r2SCAN run on Ca2Zr7O16 (R-3) finished: position of the strongest Raman peak = 192 1/cm, area percentage of the strongest Raman peak = 12, Raman scattering efficiency S of the strongest mode = 72 ×10⁻⁹ per cm per sr, total Raman efficiency S_tot = 590 ×10⁻⁹ per cm per sr, directionally averaged high-frequency permittivity = 4.48
r2SCAN run on KAlF4 (P2_1/m), for T = 300 K finished: phonon thermal conductivity along the a axis = 1.7 W/(m K), phonon thermal conductivity along b = 5.0 W/(m K), κL along c = 4.1 W/(m K)
HSE06 run on orthorhombic InVO4, O(1s) photoemission peak finished: core-electron binding energy (CEBE) measured from the VB top = 526.54 eV
r2SCAN + spin-orbit coupling run on Bi4TeS5 (C2/m), holes (remark: The undoped crystal's own electrons and holes change the coefficient by 10 μV/K or more up to 10¹⁸ per cm³ at 300 K, up to 10²⁰ at 600 K and up to 10²⁰ at 900 K, and the second set's often at heavier doping and lower temperature too. Those values, of which some even have their sign reversed, hang on the gap, and on giving electrons and holes the same relaxation time. r2SCAN usually makes a gap too narrow. HSE06 gives these bands a gap of 0.33 eV) finished: Seebeck coefficient (1e+18 cm⁻³ doping, 600 K) = -128 uV/K, Seebeck coefficient (1e+19 cm⁻³ doping, 600 K) = 20 uV/K, Seebeck coefficient (1e+20 cm⁻³ doping, 600 K) = 232 uV/K, Seebeck coefficient (1e+21 cm⁻³ doping, 600 K) = 91 uV/K
r2SCAN run on Ca2AlRhO5 (Cmc2_1) (remark: signs depend on the cell's orientation) finished: d15 coefficient = 12.1 pC/N, d24 coefficient = 1.4 pC/N, d31 coefficient = -0.3 pC/N, d32 coefficient = -5.2 pC/N, d33 coefficient = 17.8 pC/N
r2SCAN + spin-orbit coupling run on AgRhGeS4 (Imma), holes (remark: The undoped crystal's own electrons and holes change the coefficient by 10 μV/K or more up to 10¹⁹ per cm³ at 900 K, and the second set's often at heavier doping and lower temperature too. Those values hang on the gap, and on giving electrons and holes the same relaxation time. r2SCAN usually makes a gap too narrow. HSE06 gives these bands a gap of 1.52 eV) finished: Seebeck coefficient (1e+18 cm⁻³ doping, 600 K) = 700 uV/K, Seebeck coefficient (1e+19 cm⁻³ doping, 600 K) = 503 uV/K, Seebeck coefficient (1e+20 cm⁻³ doping, 600 K) = 311 uV/K, Seebeck coefficient (1e+21 cm⁻³ doping, 600 K) = 154 uV/K
r2SCAN + spin-orbit coupling run on ordered Cd0.5Zn0.5S (Pna2_1), electron transport finished: Seebeck coefficient (1e+18 cm⁻³ doping, 300 K) = -276 uV/K, Seebeck coefficient (1e+19 cm⁻³ doping, 300 K) = -109 uV/K, Seebeck coefficient (1e+20 cm⁻³ doping, 300 K) = -29 uV/K
HSE06 + spin-orbit coupling run on Ag3ZrF7 (Cm), holes (remark: The holes are so heavy that they may hop rather than move in bands, which the calculation assumes) finished: Seebeck coefficient (1e+18 cm⁻³ doping, 600 K) = 852 uV/K, Seebeck coefficient (1e+19 cm⁻³ doping, 600 K) = 654 uV/K, Seebeck coefficient (1e+20 cm⁻³ doping, 600 K) = 456 uV/K, Seebeck coefficient (1e+21 cm⁻³ doping, 600 K) = 256 uV/K
r2SCAN+U run on CuNiInF6 (P-31c) (remark: may be too low, without LO-TO splitting) finished: highest phonon frequency ω_max = 450 1/cm
r2SCAN+U run on BiCrSnO6 (P4_2nm) finished: mean phonon frequency = 373 1/cm, Debye temperature from the mean phonon frequency = 715 K, largest phonon band gap = 94 1/cm, ZPE = 69.4 meV atom⁻¹, cv at 298 K = 0.354 J/g·K
PBEsol+U run on CuNiF5 (P-1) (remark: without LO-TO splitting) finished: maximum zone-center phonon frequency (no LO-TO splitting) = 651 1/cm
r2SCAN run on Ta4AlC3 (P6_3/mmc), for T = 600 K finished: median mean free path of heat-carrying phonons = 40 nm, median speed of heat-carrying phonons = 2.0 km/s, median τ of heat-carrying phonons = 20 ps